Computed values

[PBEsol] In8Ag2Rh7 [I4/mmm]: K_0 = 153 GPa
[r²SCAN+U] VBO4 [P3_121]: K_0 = 37 GPa
[r²SCAN+rVV10] ordered Ge0.25Si0.75 [P-4m2]: K_0 = 93 GPa
[r2SCAN] HfTa2Sb [Cmcm], no spin: K_0 = 165 GPa
[r2SCAN] Pt4TaHf [Amm2]: K_0 = 233 GPa
[r2SCAN] SnGa2Ir2Li [P6_3/mmc]: K_0 = 147 GPa
[r2SCAN] Cu3NiPd2O6 [Pmna]: K_0 = 179 GPa
[r²SCAN+rVV10] Bi4Pb7Se13 [C2/m]: K_0 = 45 GPa
[r2SCAN] Li6BeO4 [C2/c]: K_0 = 92 GPa
[r²SCAN+rVV10] VAgRb2Se4 [Ibam]: K_0 = 22 GPa
[r2SCAN] V3Hf2Si [P6_3/mmc]: K_0 = 128 GPa
[r2SCAN] Co2H [P-3m1]: K_0 = 221 GPa
[r2SCAN] MoC [Pm-3m]: K_0 = 272 GPa
[r2SCAN] columbite-type V2MnO6: K_0 = 129 GPa
[r2SCAN] Al3Cu2Mn2Cr3Si8 [P4/mmm]: K_0 = 189 GPa
[r2SCAN] Al3Re4 [I4/mmm]: K_0 = 252 GPa
[r2SCAN] Si3O6I [C2/m]: K_0 = 65 GPa
[r2SCAN] TlAgS2 [I-42d]: K_0 = 54 GPa
[r²SCAN+rVV10] Sc3Sb2Te [Immm]: K_0 = 71 GPa
[r²SCAN+rVV10] SnRb2Cl2F2 [Pnma]: K_0 = 18 GPa
[r²SCAN+D4] SeCl2 [P2_12_12_1]: K_0 = 9 GPa
[r2SCAN] Tc7N [R-3]: K_0 = 323 GPa
[r²SCAN+U] ScCm7Mo6O30 [R-3]: K_0 = 132 GPa
[r2SCAN] La2BaO4 [Fd-3m]: K_0 = 93 GPa